First-principles data

With r2SCAN+rVV10, we obtain for a freestanding HfO$_{2}$ membrane with (111) faces and 5 cation layers, derived from the polar oIII polymorph (Pca2_1) (bulk polarization along c, 1×2 supercell, OH⁻ on the positive termination and H⁺ on the negative one, each at a coverage of 1 per 90 Å² cell) (remark: not checked against measurements; sensitive to the arrangement of H) a vacuum level at the polarization's positive face minus that at its negative face of -0.91 eV and a change in ionisation energy from the bare film (from the bulk band edge, mean of both faces) of -0.33 eV.
Calculations on a free-standing (111) film of 10 cation layers cut from polar orthorhombic (Pca21) ZrO2 (polar axis c, with 4 H2O taken up on each face and 1 × (H⁺ taken off on the positive face and H⁺ added on the negative face) per 46 Å² cell) with r2SCAN+rVV10 (remark: not checked against measurements; some molecules are loosely bound and turn easily; sensitive to the arrangement of H) yield a vacuum level at the polarization's positive face minus that at its negative face of 1.04 eV and a change in ionisation energy from the bare film (from the bulk band edge, mean of both faces) of -1.58 eV.